Computed values

1. a-Al₂O₃ on a-InGa₃Zn₂O₈, Al atom (bonded to 5 O at 1.76 to 2.04 Å; 2.2 Å from the defect's centre; 2.5 Å into the amorphous Al2O3 from the interface) at an O vacancy (charge +2; 1.9 Å into the amorphous Al2O3 from the interface) in a stack: HSE06 ΔSCF (remark: atoms' shifts narrowly missed their lab check; one small model of the interface; the frozen core made Al's shifts 12% off in test molecules) defect-induced shift in the Al 2p binding energy of the same atom 1.25 eV
2. Ni substituting for Cu at the coincidence interface of Al-terminated θ-CuAl₂(001) with O-terminated α-quartz SiO₂(0001), solute coverage 1 atom per 1.08 nm², 3:5 coincidence cell, 15° rotation, SiO₂ strained 3.5% and -0.4%: r²SCAN (remark: not checked against measurements; an idealized interface, with no sites tried inside the SiO2; the partner has distorted) minimum segregation energy over all sites, relative to a substitutional site in bulk CuAl₂ (negative if bound) -0.28 eV
3. a bilayer of WSSe (Se-W-S from the bottom) on WSSe (S-W-Se from the bottom) sliding from AbA BcB to AbA CaC stacking, at +4% biaxial strain, sites lettered from the bottom, anions in capitals: r²SCAN+rVV10 (remark: not checked against measurements) shear DW energy (FK model) 0.834 eV/nm, tensile-type domain boundary energy (Frenkel-Kontorova) 1.334 eV/nm, tensile domain-wall width w from the Frenkel-Kontorova (FK) model 6.43 nm
4. reactant complex of the gas-phase ligand exchange Cu(dmap)2 + BCl3 → Cu(dmap)Cl + BCl2OCH(CH2N(CH3)2)(CH3), doublet; dmap: 1-dimethylamino-2-propoxide: ωB97X-D3(BJ) length of the Cu–O bond that is cleaved in the reaction 2.05 Å, Cu–O Mayer BO (bond cleaved in the reaction) 0.76, length of the B–Cl bond that is cleaved in the reaction 1.90 Å, B–Cl Mayer BO (bond cleaved in the reaction) 0.97, Cu-Cl bond distance (bond that forms during the reaction) 2.70 Å, Mayer bond order of the new Cu–Cl bond made by the reaction 0.24
5. an intermediate of the gas-phase ligand exchange ScCl3 + In(CH3)3 → Sc(CH3)Cl2 + In(CH3)2Cl, singlet, with both the old and the new bonds: ωB97X-D3(BJ) In-Cl bond distance (bond that forms during the reaction) 2.63 Å, Mayer bond order of the new In–Cl bond made by the reaction 0.31
6. bare (110)-oriented GaAs substrate, etch step (*As)2(*AsH)GaF → the surface without it + GaF(g) (GaF leaving; once the site has reacted with 1 HF), supercell cross-section 1.35 nm²: HSE06-D3(BJ)//r²SCAN+rVV10 (remark: not checked against measurements; a spin crossing wasn't calculated; it's only for a move to another site; the saddle may be that of another motion) maximum energy increase from any state to any later state along the reaction path, counting desorption 2.83 eV
7. bare (111) slab of bixbyite-phase In₂O₃, C atom (bonded to H, N and C; one of 2 alike) of intact adsorbed pyridine, adsorbed at an areal density of 0.56/nm²: HSE06 ΔSCF on r²SCAN+rVV10 geometries (remark: not checked against measurements; less sure, as electrons probably drifted into a level that the hole pulls down) C 1s CLS vs. C bound to H, N and another C in gas-phase C5H5N 0.14 eV
8. hydroxylated α-Al2O3(0001), with 15.3 bridging OH per nm², reaction O-H* + (O)2AlEt* → (O)3Al* + C2H6 (later ligand exchange; following O-H* + AlEt3 → O-AlEt2* + C2H6 and then O-H* + O-AlEt2* → (O)2AlEt* + C2H6; the grafted Al is bonded to two O and one OH of the surface), 1.37 nm² cell: rev-vdW-DF2//r²SCAN+rVV10 (remark: not checked against measurements) reaction energy with products at infinite separation -0.07 eV, reaction energy with products still adsorbed -0.28 eV, E_des (product) 0.21 eV